r²SCAN gives a (001)-oriented La2RuIr3P4 surface (P-4m2) (terminated by a half-occupied layer of La, with Ir beneath) a work function of 1.93 eV.
HSE predicts that Tb on Ca's site in BaCa(CO3)2 (P21/m) (remark: 4f levels left out) has an E(+/−) - E_VBM of 5.09 eV, an E_CBM - E(+/−) of 1.63 eV, an E(−/2−) - E_VBM of 5.89 eV, an E_CBM - E(−/2−) of 0.83 eV, an E(2−/3−) - E_VBM of 6.15 eV and an E_CBM - E(2−/3−) of 0.58 eV.
r2SCAN+U+rVV10 predicts that Mg3CoCl8 (R-3m) has an E_exf per unit area of 11.7 meV Å⁻², an E_exf of 44 meV/atom, a monolayer ionization energy of 8.01 eV, a monolayer EA of 4.58 eV and an overall nucleus-to-nucleus thickness of the 2D sheet of 2.75 Å.
r²SCAN predicts that the (001) surface of Zr2CuSb3 (P-4m2) (ending in Sb over Zr) has a surface energy of 0.68 J m⁻².
r²SCAN predicts that a complex of a vacant As site and C substituting for As in cubic BAs (remark: C_As–v_As(0) can rearrange into a lower defect; v_As(+1) can rearrange into a lower defect) has a pairing energy for (C_As–Va_As)⁰ from C_As⁻ + Va_As⁺ (positive = bound) of 0.84 eV.
r2SCAN+rVV10 predicts that an electron trapped by its own lattice distortion in HfI4 (C2/c) has a self-trapping energy of 0.15 eV, a trap level below the conduction band edge of 0.62 eV and a lattice deformation energy of 0.47 eV.
r²SCAN predicts that a (100)-oriented MnCo4Ga5 surface (P4/mmm) (terminated by a half-occupied layer of Ga, with MnCo4 beneath) has a work function of 4.11 eV.
r2SCAN with HSE06 band edges predicts that Cl substituting for O in Sr6Pd5O15 (C2) (multiplicity 4, Wyckoff letter c, fractional position 0.14, 0.85, 0.85) (remark: further charges may be stable) has a ZPL (h⁺ capture at q = 0) of 1.45 eV, a lattice relaxation energy for hole capture by the 0 charge state of 0.81 eV, a mean phonon energy ħω for hole capture at q = 0 of 36 meV, a lower bound on the HR factor for hole capture at charge 0 of 22.9, a ΔEb (classical, nonradiative hole capture, q = 0) of 0.13 eV and a luminescence peak if a centre of charge 0 captures a hole radiatively of 0.64 eV.
r2SCAN+rVV10 with HSE06 band edges predicts that Al substituting for Si in SiSeS (P2_1/c) (defect formation energy minimized over growth conditions) has a defect formation energy ΔHD,q (q = +3, EF = EV) of 1.02 eV, a defect formation energy ΔHD,q (q = +1, EF = EV) of 0.82 eV, a defect formation energy ΔHD,q (q = 0, EF = EV) of 0.95 eV and a defect formation energy ΔHD,q (q = -1, EF = EV) of 2.03 eV.
r2SCAN with HSE06 band edges gives a Te-on-Sc antisite defect in Sc2TeO6 (P4_2/mnm) (remark: further charges may be stable) a no-phonon line energy for electron trapping by the defect in charge state +3 of 2.34 eV, a reorganization energy for electron capture by the q = +3 defect of 0.97 eV, a mean phonon energy of the q → q − 1 electron-capture transition with q = +3 of 63 meV, a lower bound on the Huang–Rhys factor S for electron capture in charge state +3 of 15.4, a classical NMP barrier (e⁻ capture, initial charge state +3) of 0.49 eV and a luminescence peak if a centre of charge +3 captures an electron radiatively of 1.37 eV.
r²SCAN predicts that a (100)-oriented CaSn3 surface (Pm-3m) (terminated by a half-occupied layer of Sn, with CaSn beneath) has a surface energy of 0.60 J m⁻².
r2SCAN with HSE06 band edges gives a S-on-N antisite defect in sodalite-type Mg4P6N12S (defect formation energy minimized over growth conditions) a defect formation energy ΔHD,q (q = +1, EF = EV) of -0.64 eV, a defect formation energy ΔHD,q (q = 0, EF = EV) of 4.24 eV and a defect formation energy ΔHD,q (q = -1, EF = EV) of 8.13 eV.
r²SCAN gives a (001)-oriented stannite Cu2MnSnSe4 surface (terminated by a half-occupied layer of Cu, with 2 Se, pattern: 1 of 2 that end so beneath, from the bulk band edges) an EA of 4.77 eV.
r2SCAN+rVV10 gives Cr2Se2IBr (Pmm2) an E_f of -0.84 eV atom⁻¹.
HSE predicts that N substituting for O in carlfriesite (CaTe3O8) (crystallographic site 8f, atomic coordinates (0.1, 0.09, 0.41)) has an E(3+/2+) - E_VBM of 0.72 eV, an E_CBM - E(3+/2+) of 2.98 eV, an E(0/−) - E_VBM of 1.24 eV and an E_CBM - E(0/−) of 2.46 eV.
r²SCAN predicts that a disordered solid solution of Ba0.75Ca0.25MoO4 (I4_1/a) has an E_f of -2.74 eV atom⁻¹.